Within OFR2, Mo substituting for Hf in HfPdCuGa (F-43m) (1 in 8) is found to have a density of states within about 0.4 eV of the Fermi level of 0.334 states/eV per atom.

A substitutional Sn impurity at the Al site in AlTi₄ (C2/c) (substitution level 1/6) was studied in r2SCAN (remark: doubtful: the average over energy may be far from the value at the Fermi level itself, and can even change the other way), where its density of states within about 0.4 eV of the Fermi level equals 1.180 states/eV per atom.

A neutral Sc vacancy in AuScO₃ (Cmmm) (30-atom supercell, elemental reference states) was studied in AM05 (remark: doubtful: it includes the strain energy of another functional's geometry), where its defect formation energy equals 12.6 eV.

A neutral C vacancy (site 5 of 7) in Hf3Nb3TiC7 (Cm) (42-atom cell) was studied in PBEsol, where its density of states within about 0.4 eV of the Fermi level equals 0.272 states/eV per atom.

PtAu (P63/mmc) was studied in HISS, where its calculated band gap equals 0.0 eV. Experiment gives Au0.5Pt0.5 (alloy) a band gap of 0 eV (metallic, no gap).

Within HSE06, the (11-20) surface of TaFeB4 (P6/mmm) (4.6 Å film) (remark: doubtful: the cells may be in different spin or electronic states, so their differences needn't come from the stated change) is found to have a density of states within about 0.2 eV of the Fermi level of 0.215 states/eV per atom.

MnScGe (Pnma) was studied in r2SCAN (remark: not the ground state), where its energy of formation equals -0.7 eV/atom.

Within PBEsol, Sn2PbCdS4 (P4/mmm) (remark: doubtful: the cell and its end members may not have kept one structure) is found to have an energy of mixing from Sn3CdS4 and Pb3CdS4 in the Pm-3m structure of 3.572 meV/atom.

Within SG4, Zn₃Au₉La (P-1) is found to have a density of states within about 0.4 eV of the Fermi level of 0.352 states/eV per atom.

PtCo₃Nb₄Ge₄ (Pm) was studied in PBEsol, where its energy of formation equals -0.6 eV/atom.

A neutral Pd-on-Ni antisite in Ni₂Pd₁₃ (P-1) (supercell size: 30 atoms) was studied in r2SCAN, where its density of states within about 0.4 eV of the Fermi level equals 1.175 states/eV per atom, its spin polarisation near the Fermi level equals -37.81 %, its net spin moment of the cell equals 13.18 μB and its largest spin moment on one atom equals 1.262 μB.

Within PET-OMat-S (machine-learned potential), SnSc₇GeTe₂ (Cm) is found to have a bulk modulus of 69 GPa.

Within rVV10, CrInS₃ (Cmc2₁) is found to have a lowest optical phonon at the zone centre (negative if imaginary) of 45.54 cm⁻¹.

Within r2SCAN+rVV10, the (010) surface of Ga3AlSeTe5 (Cm) (4.1 Å film) is found to have a surface energy of 0.4 J/m2.

Within r2SCAN, a two-dimensional (2D) nanosheet of SnGeSe₄ is found to have a lattice constant a of 6.435 Å, a lattice constant b of 7.464 Å and a height between the outermost atoms of 3.105 Å.

Within r2SCAN+rVV10, In substituting for Ta (site 1 of 2) in Ta2CrSe4Te2 (P3m1) (1 in 8) (remark: doubtful: the cells may be in different spin or electronic states, so their differences needn't come from the stated change) is found to have a density of states within about 0.4 eV of the Fermi level of 0.413 states/eV per atom, a spin polarisation near the Fermi level of 14.42 % and a net spin moment of the cell of 6.663 μB.

Within HSE06, a (101)-oriented surface of Fe₂CaSi₂ (I4/mmm) (10.8-Å-thick slab) (remark: doubtful: it includes the strain energy of another functional's geometry) is found to have a surface energy of 1.5 J/m2.

A substitutional Co impurity at the Ir site (next to 4 In and 8 Ir) in AlInIr₆ (P4/mmm) (substitution level 1/24) was studied in PBEsol, where its substitution energy equals 0.1 eV.

HfBa₂S₂Se₂ (I4/mmm) was studied in PBEsol, where its elastic constant C33 equals 106.6 GPa, its elastic constant C44 equals 18.99 GPa, its Poisson's ratio (Hill average) equals 0.282, its longitudinal speed of sound in a polycrystal equals 4.176 km/s, its transverse speed of sound in a polycrystal equals 2.301 km/s and its elastic Debye temperature equals 251.4 K.

Within r2SCAN, Cu₂Ag₇ (P-1) is found to have a density of states within about 0.2 eV of the Fermi level of 0.245 states/eV per atom.

Within HSE06, the (010) surface of Ti3Ir (Immm) (6.6 Å film) (remark: doubtful: it includes the strain energy of another functional's geometry) is found to have a surface energy of 2.3 J/m2.

Within optB88-vdW, Zn₃AuIr₂ (P4/mmm) is found to have a density of states within about 0.4 eV of the Fermi level of 0.343 states/eV per atom.

Within N12, a (10-11)-oriented surface of Cr₆Ta₇ (R-3m) (12.6-Å-thick slab) is found to have a work function of 3.8 eV.

Within r2SCAN, a (100)-oriented surface of AlCuCa (Pnma) (14.0-Å-thick slab) is found to have a surface energy of 1.1 J/m2.

Within HSE06, a (100)-oriented surface of Ni₂Pt₃Co (C2/m) (12.9-Å-thick slab) is found to have a net moment of 0.9 μB/atom.

Within HSE06, a (010)-oriented surface of Ir₅Ta (Cmmm) (17.4-Å-thick slab) (remark: doubtful: it includes the strain energy of another functional's geometry) is found to have a surface energy of 3.0 J/m2.

GaCu₂CaGe (Imm2) was studied in PBEsol, where its bulk modulus equals 84 GPa.

Within HISS, a (11-20)-oriented surface of Y₂NO (R-3m) (10.2-Å-thick slab) is found to have a work function of 3.1 eV.

Within optB88-vdW, Mo₅Ta₃ (I4mm) is found to have a density of states within about 0.4 eV of the Fermi level of 0.542 states/eV per atom.

Within PBEsol, a substitutional Cu impurity at the Pd site in Pd₄Mg₈Ca (C2/m) (substitution level 1/8) is found to have a substitution energy of 1.3 eV.

Bi substituting for Mg in orthorhombic MgGeN2 (Pna21) (1 in 8) was studied in r2SCAN+rVV10, where its substitution energy equals 6.4 eV.

A substitutional Mg impurity at the Zr site in ZrBaO₃ (I4/mcm) (substitution level 1/8) was studied in PBEsol, where its substitution energy equals 7.4 eV.